Relaxed structures from a DFT study of a Si dangling bond (backed by three O) near the interface of SiO2 on Si(001)

They can include metastable forms and reference structures, such as a clean host or a free molecule. Learned potentials proposed many of the starting structures, and made any amorphous part.

A reaction's end (H7O87Si166, net moment 1 μB), relaxed in r2SCAN:
260
Lattice="12.1738 0 0 0 12.1738 0 -0.3008 0.1299 29.8115" pbc="T T T"
O 0.979 8.339 0.006
O 5.982 6.081 0.105
Si 9.358 11.257 0.125
O 3.816 1.406 0.2
Si 2.466 8.964 0.449
O 10.422 10.103 0.492
Si 2.271 0.933 0.559
Si 7.115 10.576 0.643
Si 5.296 1.938 0.695
Si 11.912 3.918 0.747
Si 4.498 5.564 0.661
Si 7.465 6.626 0.696
Si 11.739 7.693 0.651
Si 9.564 3.298 0.906
O 9.875 0.33 0.998
Si 2.324 10.997 1.709
Si 3.523 7.346 1.848
Si 6.114 0.095 1.93
Si 7.204 8.6 1.947
Si 10.913 9.444 1.94
Si 1.122 2.443 1.963
Si 12.106 5.878 1.995
Si 4.829 3.743 2.081
Si 8.417 4.973 2.054
Si 9.662 1.405 2.223
Si 0.513 10.428 3.184
Si 4.178 11.572 3.163
Si 2.925 3.146 3.327
Si 1.764 6.646 3.276
Si 5.329 8.016 3.26
Si 9.042 9.1 3.344
Si 7.807 0.696 3.442
Si 6.646 4.291 3.427
Si 10.252 5.562 3.402
Si 11.582 1.788 3.458
Si 3.545 1.228 4.58
Si 1.122 8.555 4.559
Si 4.751 9.812 4.646
Si 10.877 3.682 4.707
Si 2.363 4.92 4.738
Si 5.991 6.184 4.662
Si 8.438 10.968 4.683
Si 12.12 12.119 4.74
Si 7.204 2.485 4.804
Si 9.648 7.349 4.775
Si 1.776 0.615 6.034
Si 5.331 1.838 6.038
Si 11.518 7.976 6.035
Si 2.927 9.161 5.988
Si 6.592 10.372 6.029
Si 9.063 3.076 6.094
Si 0.519 4.307 6.064
Si 4.198 5.533 6.055
Si 7.798 6.738 6.078
Si 10.255 11.562 6.063
Si 9.66 1.231 7.415
Si 1.136 2.457 7.387
Si 4.77 3.679 7.395
Si 8.423 4.905 7.429
Si 12.093 6.138 7.405
Si 3.559 7.357 7.391
Si 7.197 8.562 7.423
Si 10.87 9.758 7.435
Si 2.35 10.969 7.393
Si 5.981 12.197 7.394
Si 7.814 0.638 8.753
Si 11.485 1.858 8.762
Si 2.95 3.079 8.757
Si 6.592 4.272 8.772
Si 10.263 5.522 8.767
Si 1.743 6.728 8.761
Si 5.379 7.938 8.781
Si 9.032 9.144 8.788
Si 0.523 10.396 8.773
Si 4.164 11.574 8.761
Si -0.087 0.051 10.136
Si 3.551 1.244 10.111
Si 7.22 2.458 10.133
Si 10.884 3.692 10.125
Si 2.358 4.899 10.128
Si 5.973 6.091 10.149
Si 1.11 8.548 10.109
Si 4.771 9.764 10.133
Si 8.422 10.992 10.12
Si 9.625 7.304 10.154
Si 1.736 0.659 11.498
Si 5.38 1.841 11.465
Si 9.048 3.099 11.484
Si 0.552 4.272 11.488
Si 4.155 5.489 11.535
Si 7.798 6.675 11.523
Si 11.467 7.924 11.474
Si 2.935 9.134 11.46
Si 6.595 10.39 11.479
Si 10.246 11.618 11.471
Si 9.663 1.288 12.834
Si -0.052 6.097 12.825
Si 7.168 8.54 12.806
Si 10.817 9.762 12.792
Si 2.315 10.957 12.786
Si 5.98 12.215 12.845
Si 1.17 2.48 12.911
Si 4.788 3.631 12.865
Si 8.425 4.863 12.935
Si 3.517 7.34 12.869
Si 8.971 9.188 14.142
Si 0.484 10.326 14.118
Si 7.814 0.733 14.18
Si 11.479 1.888 14.228
Si 10.334 5.512 14.204
Si 5.353 7.969 14.19
Si 4.122 11.541 14.152
Si 3.036 2.996 14.312
Si 6.555 4.219 14.299
Si 1.722 6.684 14.267
Si 5.962 6.159 15.521
Si 9.698 7.395 15.469
Si 8.354 11.053 15.46
Si -0.122 12.151 15.458
Si 10.888 3.699 15.633
Si 2.488 4.88 15.621
Si 1.036 8.533 15.571
Si 4.755 9.773 15.577
Si 3.563 1.082 15.659
Si 7.128 2.377 15.76
Si 7.926 6.575 16.69
Si 2.81 9.335 16.835
Si 6.426 10.911 16.797
Si 10.256 11.43 16.753
Si 1.755 12.245 16.843
Si 8.861 3.536 16.891
Si 0.65 4.28 16.902
Si 11.237 8.471 16.895
Si 5.524 1.022 17.007
Si 4.293 5.554 17.05
O 8.262 5.044 17.177
O 10.731 9.96 17.32
O 2.272 10.779 17.401
O 0.375 5.722 17.628
H 4.789 4.359 17.799
H 10.005 0.139 17.926
O 7.829 7.591 17.976
O 0.997 3.28 18.159
O 3.05 8.42 18.209
O 6.872 10.148 18.207
O 1.283 0.679 18.302
O 9.215 3.075 18.436
O 11.362 7.838 18.414
Si 4.145 7.306 18.664
Si 11.649 6.314 18.808
Si 7.023 8.672 18.849
O 10.293 5.483 18.987
O 5.526 8.074 19.039
Si 1.571 2.074 19.051
Si 4.576 1.335 19.185
O 3.18 2.203 19.248
Si 9.633 4.136 19.587
H 1.689 10.958 19.782
O 4.236 12.008 19.803
O 5.591 2.102 20.196
O 0.325 6.269 20.186
O 3.673 6.803 20.213
O 7.826 8.837 20.249
O 0.785 1.994 20.468
O 10.763 3.452 20.489
O 8.366 4.604 20.451
O 2.06 10.659 20.626
O 6.051 5.746 20.788
H 2.583 7.669 20.802
O 10.576 0.911 21.147
O 7.979 1.512 21.11
H 1.753 9.103 21.061
Si 3.485 11.358 21.085
Si 11.531 2.229 21.181
O 8.699 11.192 21.153
O 1.799 8.114 21.306
Si 4.72 6.382 21.434
Si 6.51 2.036 21.518
Si 7.238 4.924 21.528
Si 0.504 7.008 21.575
Si 8.131 9.736 21.554
Si 9.097 0.489 21.673
O 4.251 10.118 21.763
O 11.443 7.891 22.023
O 6.65 3.534 22.124
O 3.286 0.334 22.202
O 4.002 5.259 22.337
O 5.075 7.716 22.257
O 6.758 9.832 22.391
O 9.235 9.09 22.526
O 5.811 1.067 22.627
O 0.972 5.927 22.64
O 11.792 2.695 22.711
Si 5.278 9.271 22.667
O 7.747 5.854 22.758
Si 4.286 1.132 23.203
O 3.853 2.685 23.158
O 9.912 4.544 23.155
Si 10.431 8.308 23.23
O 9.037 0.596 23.288
Si 3.866 4.23 23.587
Si 10.997 3.551 23.828
Si 8.949 5.663 23.829
O 9.822 7.016 23.988
Si 1.114 5.414 24.177
O 2.436 4.522 24.272
O 11.318 9.174 24.268
O 4.992 9.435 24.254
O 11.31 0.247 24.472
Si 9.872 0.97 24.615
O -0.123 4.477 24.632
O 4.214 0.452 24.671
O 5.029 4.504 24.68
O 10.158 2.557 24.778
O 1.692 11.959 25.008
O 1.193 6.738 25.066
O 4.793 7.05 25.148
O 8.407 5.178 25.259
Si 5.438 8.491 25.506
O 7.064 8.476 25.638
Si 0.215 12.168 25.64
Si 3.087 12.276 25.788
O 9.085 0.478 25.91
Si 4.937 5.61 25.869
Si 11.176 9.392 25.886
O 9.579 9.4 26.092
O 11.899 10.776 26.348
Si 1.136 7.413 26.538
O 0.316 1.341 26.571
O 2.264 8.569 26.555
Si 8.068 9.274 26.646
O 2.908 1.408 26.733
Si 7.763 5.1 26.744
O 6.278 5.74 26.741
O 11.868 8.149 26.673
O 3.66 5.242 26.762
O 7.463 10.772 26.784
O 3.365 11.019 26.755
O 4.828 8.955 26.932
O 7.489 3.57 27.169
Si 8.281 12.112 27.189
Si 3.347 9.502 27.314
Si 1.56 1.937 27.48
O 1.745 3.559 27.622
O 1.392 6.22 27.614
O 7.273 1.058 27.744
O 8.73 5.92 27.75
Si 2.479 5.01 27.837
O 8.168 8.508 28.058
Si 7.29 2.539 28.401
O 9.316 11.719 28.361
Si 8.74 7.175 28.819
O 1.274 1.205 28.892
O 3.039 9.415 28.893
H -0.165 4.285 29.146
O 5.89 2.63 29.224
H 6.04 10.494 29.2
O 8.562 2.82 29.345
O 3.177 5.161 29.283
O 10.277 7.445 29.325

A reaction's end (H7O87Si166, net moment 1 μB), relaxed in r2SCAN under constraints:
260
Lattice="12.1738 0 0 0 12.1738 0 -0.3008 0.1299 29.8115" pbc="T T T"
O 5.984 6.076 0.097
Si 9.364 11.252 0.126
O 3.811 1.396 0.198
Si 2.467 8.952 0.435
O 10.423 10.092 0.484
Si 2.265 0.929 0.557
Si 11.74 7.683 0.643
Si 7.118 10.573 0.64
Si 5.289 1.923 0.703
Si 11.914 3.911 0.739
Si 4.5 5.561 0.658
Si 7.468 6.622 0.687
Si 9.566 3.29 0.896
O 9.888 0.32 1.003
Si 2.326 10.988 1.695
Si 3.527 7.343 1.843
Si 6.115 0.086 1.933
Si 7.208 8.595 1.94
Si 10.916 9.435 1.933
Si 1.123 2.44 1.96
Si 8.421 4.968 2.043
Si 12.11 5.871 1.987
Si 4.83 3.738 2.076
Si 9.666 1.402 2.22
Si 0.517 10.421 3.174
Si 4.177 11.564 3.158
Si 2.927 3.143 3.323
Si 1.767 6.642 3.269
Si 5.334 8.013 3.253
Si 9.046 9.096 3.337
Si 7.811 0.693 3.437
Si 6.65 4.288 3.419
Si 10.256 5.557 3.393
Si 11.584 1.787 3.455
Si 3.55 1.224 4.574
Si 1.128 8.551 4.551
Si 4.756 9.807 4.641
Si 10.882 3.681 4.702
Si 2.369 4.919 4.732
Si 5.998 6.182 4.654
Si 8.445 10.965 4.676
Si -0.046 12.114 4.731
Si 7.21 2.484 4.797
Si 9.655 7.346 4.766
Si 1.783 0.612 6.027
Si 5.338 1.836 6.031
Si 4.205 5.531 6.048
Si 11.525 7.974 6.027
Si 2.933 9.157 5.982
Si 6.599 10.371 6.021
Si 9.069 3.075 6.088
Si 0.526 4.307 6.058
Si 7.805 6.736 6.069
Si 10.263 11.56 6.055
Si 9.671 1.231 7.406
Si 1.145 2.455 7.378
Si 4.779 3.678 7.387
Si 8.432 4.905 7.421
Si -0.072 6.138 7.397
Si 3.569 7.356 7.384
Si 7.207 8.562 7.415
Si 10.88 9.757 7.426
Si 2.36 10.967 7.385
Si 5.99 12.197 7.386
Si 7.825 0.638 8.744
Si 2.959 3.078 8.748
Si 11.495 1.858 8.754
Si 6.601 4.273 8.764
Si 10.273 5.522 8.757
Si 1.752 6.728 8.753
Si 5.39 7.938 8.771
Si 9.043 9.144 8.779
Si 0.533 10.394 8.764
Si 4.173 11.573 8.752
Si -0.074 0.052 10.126
Si 3.562 1.244 10.101
Si 7.233 2.459 10.123
Si 10.898 3.694 10.116
Si 2.369 4.901 10.119
Si 5.987 6.095 10.141
Si 9.638 7.304 10.143
Si 1.121 8.549 10.102
Si 4.784 9.764 10.124
Si 8.437 10.995 10.109
Si 1.747 0.66 11.491
Si 5.392 1.843 11.452
Si 9.062 3.101 11.473
Si 0.566 4.277 11.48
Si 4.167 5.498 11.524
Si 7.815 6.677 11.514
Si 11.478 7.923 11.466
Si 2.948 9.137 11.451
Si 6.611 10.391 11.467
Si 10.261 11.62 11.463
Si 9.683 1.292 12.825
Si 4.802 3.638 12.844
Si -0.033 6.102 12.822
Si 7.189 8.545 12.795
Si 10.832 9.761 12.782
Si 2.329 10.958 12.779
Si 5.996 12.218 12.831
Si 1.182 2.483 12.899
Si 8.449 4.866 12.924
Si 3.529 7.346 12.863
Si 8.989 9.189 14.137
Si 0.498 10.319 14.108
Si 4.142 11.546 14.138
Si 7.832 0.732 14.165
Si 11.496 1.892 14.225
Si 10.358 5.51 14.203
Si 5.373 7.976 14.172
Si 3.049 3.015 14.29
Si 6.572 4.226 14.273
Si 1.734 6.699 14.27
Si -0.104 12.145 15.438
Si 5.979 6.16 15.494
Si 9.725 7.398 15.461
Si 8.376 11.059 15.454
Si 3.576 1.103 15.624
Si 10.92 3.701 15.644
Si 2.504 4.889 15.613
Si 1.049 8.546 15.587
Si 4.771 9.775 15.563
Si 7.159 2.392 15.729
Si 7.942 6.575 16.659
Si 10.28 11.433 16.747
Si 1.774 0.097 16.813
Si 2.831 9.361 16.838
Si 6.443 10.91 16.783
Si 8.881 3.544 16.883
Si 0.678 4.314 16.925
Si 11.248 8.469 16.916
Si 5.55 1.038 16.953
Si 4.311 5.573 17.025
O 8.277 5.05 17.165
O 10.728 9.959 17.315
O 2.345 10.833 17.36
O 0.383 5.77 17.605
H 4.806 4.373 17.771
H 10.031 0.15 17.915
O 7.828 7.602 17.933
O 1.273 0.769 18.221
O 1.04 3.37 18.227
O 3.079 8.443 18.202
O 6.87 10.155 18.207
O 9.207 3.074 18.432
O 11.343 7.838 18.432
Si 4.148 7.305 18.657
Si 11.676 6.321 18.829
Si 7.028 8.666 18.826
Si 1.581 2.101 19.048
O 10.328 5.458 18.975
O 5.537 8.071 19.041
Si 4.625 1.411 19.12
O 3.199 2.193 19.269
Si 9.651 4.129 19.58
O 4.321 12.026 19.772
O 5.628 2.099 20.197
O 0.35 6.244 20.192
O 3.699 6.723 20.154
O 7.853 8.808 20.218
O 0.804 1.97 20.475
O 10.758 3.409 20.485
O 8.395 4.601 20.46
O 1.281 10.63 20.588
O 6.062 5.696 20.799
H 2.413 7.791 20.992
H 1.276 9.76 21.034
H 0.633 11.182 21.039
O 8.015 1.467 21.094
O 8.743 11.15 21.127
O 10.623 0.868 21.17
Si 11.549 2.218 21.19
Si 3.854 11.506 21.174
Si 4.704 6.342 21.384
Si 6.566 2.029 21.508
Si 7.267 4.914 21.538
Si 8.147 9.701 21.523
Si 0.504 6.929 21.631
O 1.686 8.055 21.581
Si 9.133 0.443 21.664
O 4.229 10.078 21.693
O 6.709 3.506 22.14
O 11.33 7.699 22.05
O 5.079 7.686 22.204
O 3.365 0.368 22.253
O 3.991 5.254 22.337
O 6.726 9.851 22.295
O 9.191 9.046 22.545
O 5.848 1.047 22.616
Si 5.291 9.215 22.624
O 11.791 2.684 22.721
O 0.813 5.727 22.658
O 7.762 5.84 22.772
O 3.911 2.71 23.197
O 9.953 4.574 23.195
Si 10.395 8.246 23.24
O 9.037 0.528 23.277
Si 4.367 1.187 23.287
Si 3.87 4.266 23.611
Si 10.997 3.529 23.853
Si 8.945 5.651 23.868
O 9.748 7.032 24.098
Si 1.073 5.338 24.198
O 11.302 9.156 24.23
O 5.004 9.43 24.198
O 2.442 4.505 24.302
O 11.327 0.256 24.445
Si 9.867 0.935 24.6
O 4.267 0.465 24.721
O 10.103 2.527 24.746
O -0.11 4.364 24.734
O 5.044 4.535 24.692
O 1.156 6.695 25.047
O 1.722 12.007 24.97
O 4.802 7.068 25.138
O 8.377 5.119 25.269
Si 5.447 8.509 25.479
O 7.072 8.5 25.602
Si 0.236 12.178 25.61
Si 3.093 0.114 25.804
Si 11.187 9.393 25.846
O 9.099 0.435 25.9
Si 4.944 5.639 25.882
O 9.593 9.433 26.084
O -0.235 10.77 26.294
Si 1.129 7.396 26.505
O 2.275 8.541 26.513
O 0.329 1.339 26.558
O 11.874 8.155 26.646
Si 8.082 9.274 26.628
O 2.917 1.416 26.747
Si 7.749 5.088 26.759
O 3.665 5.269 26.768
O 6.284 5.774 26.756
O 7.462 10.762 26.793
O 3.326 11.013 26.751
O 4.83 8.99 26.893
O 7.439 3.569 27.184
Si 8.289 12.1 27.188
Si 3.334 9.486 27.29
Si 1.558 1.946 27.48
O 1.751 3.566 27.613
O 1.385 6.222 27.604
O 7.279 1.052 27.726
Si 2.478 5.02 27.834
O 8.74 5.892 27.753
O 8.177 8.478 28.021
Si 7.282 2.522 28.405
O 9.323 11.72 28.363
Si 8.746 7.16 28.808
O 1.266 1.214 28.889
O 3.032 9.384 28.867
H -0.161 4.277 29.139
O 5.885 2.6 29.23
H 6.045 10.493 29.196
O 8.562 2.805 29.337
O 3.171 5.165 29.282
O 10.28 7.436 29.315
O 0.678 8.46 29.808

A reaction's end (H7O87Si166, net moment 1 μB), relaxed in r2SCAN:
260
Lattice="12.1738 0 0 0 12.1738 0 -0.3008 0.1299 29.8115" pbc="T T T"
O 5.983 6.072 0.099
Si 9.36 11.25 0.116
O 3.821 1.396 0.199
Si 2.47 8.959 0.439
Si 2.275 0.922 0.549
O 10.426 10.099 0.486
Si 4.498 5.552 0.649
Si 11.739 7.687 0.637
Si 7.118 10.568 0.636
Si 5.299 1.929 0.696
Si 11.914 3.911 0.739
Si 7.466 6.619 0.688
Si 9.566 3.291 0.901
O 9.875 0.325 0.989
Si 2.327 10.989 1.704
Si 3.525 7.337 1.837
Si 6.118 0.086 1.927
Si 7.206 8.592 1.941
Si 10.916 9.437 1.932
Si 1.124 2.434 1.952
Si 8.419 4.967 2.046
Si 12.107 5.873 1.984
Si 4.83 3.736 2.077
Si 9.665 1.396 2.217
Si 0.516 10.421 3.179
Si 4.181 11.564 3.159
Si 2.925 3.139 3.32
Si 1.766 6.64 3.267
Si 5.331 8.008 3.252
Si 9.045 9.094 3.337
Si 7.811 0.689 3.438
Si 11.585 1.781 3.449
Si 6.648 4.285 3.421
Si 10.255 5.556 3.394
Si 3.549 1.221 4.575
Si 1.126 8.547 4.553
Si 4.755 9.803 4.641
Si 10.88 3.675 4.699
Si 2.365 4.914 4.73
Si 5.995 6.178 4.656
Si 8.443 10.961 4.678
Si 12.124 12.113 4.734
Si 7.208 2.479 4.798
Si 9.652 7.343 4.769
Si 1.78 0.61 6.028
Si 5.335 1.833 6.033
Si 4.201 5.526 6.049
Si 11.522 7.97 6.029
Si 2.931 9.154 5.982
Si 6.596 10.366 6.024
Si 9.067 3.071 6.089
Si 0.522 4.302 6.057
Si 7.802 6.733 6.072
Si 10.259 11.557 6.059
Si 9.665 1.227 7.41
Si 1.141 2.452 7.381
Si 4.774 3.675 7.391
Si 8.428 4.9 7.424
Si 12.096 6.132 7.4
Si 3.563 7.351 7.386
Si 7.201 8.556 7.418
Si 10.875 9.753 7.428
Si 2.355 10.963 7.388
Si 5.986 12.192 7.388
Si 7.819 0.634 8.748
Si 11.49 1.855 8.758
Si 2.954 3.075 8.753
Si 6.596 4.268 8.769
Si 10.267 5.519 8.763
Si 1.747 6.722 8.757
Si 5.383 7.932 8.776
Si 9.037 9.141 8.782
Si 0.528 10.39 8.768
Si 4.169 11.569 8.755
Si -0.081 0.048 10.13
Si 3.556 1.239 10.105
Si 7.227 2.454 10.13
Si 10.892 3.689 10.123
Si 2.363 4.896 10.126
Si 5.977 6.087 10.148
Si 1.115 8.543 10.104
Si 4.776 9.759 10.127
Si 8.429 10.99 10.115
Si 9.628 7.301 10.15
Si 1.741 0.656 11.493
Si 5.385 1.838 11.459
Si 9.057 3.095 11.48
Si 0.559 4.272 11.489
Si 4.159 5.486 11.536
Si 7.802 6.675 11.522
Si 11.471 7.92 11.47
Si 2.94 9.13 11.454
Si 6.601 10.386 11.473
Si 10.253 11.616 11.466
Si 9.677 1.284 12.833
Si -0.043 6.099 12.828
Si 7.17 8.542 12.806
Si 10.822 9.758 12.786
Si 2.32 10.952 12.78
Si 5.987 12.212 12.837
Si 1.175 2.475 12.909
Si 4.79 3.624 12.863
Si 8.436 4.861 12.927
Si 3.52 7.34 12.868
Si 8.977 9.185 14.137
Si 0.491 10.32 14.114
Si 4.127 11.537 14.144
Si 7.823 0.73 14.169
Si 11.491 1.884 14.236
Si 10.343 5.507 14.203
Si 5.352 7.975 14.193
Si 3.036 2.991 14.315
Si 6.564 4.222 14.284
Si 1.73 6.691 14.274
Si 5.971 6.158 15.508
Si 9.707 7.393 15.463
Si 8.361 11.052 15.453
Si -0.11 12.136 15.458
Si 10.902 3.699 15.64
Si 2.495 4.881 15.62
Si 1.039 8.543 15.585
Si 4.748 9.784 15.586
Si 3.563 1.066 15.656
Si 7.144 2.385 15.739
Si 7.932 6.575 16.681
Si 10.26 11.43 16.749
Si 6.435 10.913 16.794
Si 8.87 3.539 16.89
Si 0.661 4.3 16.913
Si 11.233 8.468 16.903
Si 2.81 9.342 16.86
Si 1.759 12.232 16.858
Si 5.541 1.033 16.974
Si 4.304 5.558 17.033
O 8.264 5.044 17.168
O 10.724 9.959 17.319
O 2.263 10.772 17.528
O 0.374 5.748 17.615
H 4.796 4.361 17.783
H 10.01 0.145 17.917
O 7.831 7.597 17.961
O 1.02 3.322 18.186
O 3.06 8.421 18.225
O 6.878 10.154 18.206
O 1.27 0.72 18.279
O 9.212 3.074 18.434
O 11.35 7.84 18.419
Si 4.154 7.29 18.664
Si 11.66 6.32 18.823
Si 7.029 8.672 18.844
O 10.304 5.473 18.971
O 5.53 8.081 19.029
Si 4.614 1.375 19.142
Si 1.578 2.094 19.054
O 3.192 2.189 19.244
H 2.078 10.729 19.362
Si 9.647 4.133 19.584
O 4.316 12.018 19.758
O 5.613 2.133 20.167
O 0.33 6.268 20.189
O 3.698 6.734 20.168
O 7.84 8.833 20.238
O 2.162 10.67 20.358
O 0.801 1.988 20.474
O 10.779 3.437 20.474
O 8.387 4.592 20.461
H 1.874 9.744 20.706
O 6.068 5.717 20.779
H 2.474 7.824 20.843
Si 3.599 11.37 21.036
O 10.584 0.902 21.144
O 7.975 1.476 21.087
Si 11.54 2.222 21.18
O 8.725 11.17 21.177
O 1.698 8.252 21.266
Si 4.716 6.345 21.397
Si 6.519 2.028 21.498
Si 7.25 4.909 21.532
Si 0.546 7.09 21.545
Si 8.135 9.716 21.558
Si 9.107 0.479 21.673
O 4.245 10.086 21.716
O 11.388 7.851 21.997
O 3.27 0.306 22.144
O 6.674 3.511 22.13
O 5.069 7.686 22.222
O 4.015 5.222 22.312
O 6.734 9.829 22.355
O 5.78 1.045 22.574
O 0.989 5.988 22.626
O 9.194 9.054 22.561
Si 5.274 9.23 22.639
O 11.793 2.684 22.71
O 7.742 5.844 22.764
O 3.822 2.663 23.137
O 9.89 4.514 23.148
Si 4.264 1.119 23.17
Si 10.423 8.271 23.22
O 9.033 0.627 23.285
Si 3.848 4.214 23.568
Si 11.001 3.552 23.822
Si 8.946 5.642 23.831
O 9.82 6.989 24.006
Si 1.113 5.44 24.138
O 2.42 4.518 24.241
O 4.979 9.406 24.221
O 11.312 9.144 24.256
O 11.295 0.228 24.467
O 4.189 0.419 24.625
Si 9.871 0.977 24.617
O -0.128 4.504 24.599
O 5.009 4.473 24.669
O 10.187 2.555 24.794
O 1.678 11.94 24.987
O 1.209 6.731 25.073
O 4.793 7.027 25.128
O 8.4 5.15 25.258
Si 5.427 8.472 25.484
O 7.053 8.47 25.621
Si 0.204 12.145 25.63
Si 3.074 12.258 25.762
O 9.073 0.484 25.905
Si 4.926 5.587 25.852
Si 11.169 9.367 25.869
O 9.571 9.389 26.079
O 11.894 10.751 26.335
Si 1.126 7.397 26.54
O 0.314 1.315 26.565
O 2.245 8.563 26.569
Si 8.061 9.264 26.63
O 2.904 1.396 26.7
Si 7.754 5.082 26.739
O 3.647 5.232 26.748
O 6.266 5.714 26.729
O 11.854 8.128 26.67
O 3.359 11.008 26.735
O 7.46 10.763 26.773
O 4.816 8.942 26.907
O 7.484 3.552 27.168
Si 8.278 12.103 27.182
Si 3.341 9.494 27.304
Si 1.561 1.919 27.463
O 1.744 3.541 27.614
O 1.384 6.206 27.622
O 8.718 5.907 27.745
O 7.269 1.041 27.753
Si 2.473 4.996 27.828
O 8.159 8.495 28.042
Si 7.29 2.525 28.402
O 9.317 11.707 28.351
Si 8.736 7.167 28.807
O 1.288 1.185 28.877
O 3.048 9.419 28.888
H -0.165 4.277 29.138
O 5.892 2.622 29.228
H 6.04 10.486 29.196
O 8.565 2.809 29.343
O 3.181 5.143 29.272
O 10.272 7.439 29.315
O 0.681 8.465 29.808
